Calculated properties

compound & system & functional & remark & segregation energy from the film's middle (negative if favorable) [eV per Dy] \\
\hline
freestanding HfO2 membrane with (101) faces and 6 cation layers, derived from the tetragonal P42/nmc polymorph & orientation given for a 3.6 × 3.6 × 5.2 Å bulk cell, uncapped, dysprosium doping in the second cation plane, 2 Dy in place of Hf with 1 oxygen vacancy per 45 Å² cell & one-shot HSE06 on r²SCAN+rVV10 orbitals and geometries & the same calculation in r2SCAN+rVV10 missed its lab check; the doped film is only metastable; the doped film is only metastable with the dopants in the middle & -0.504 \\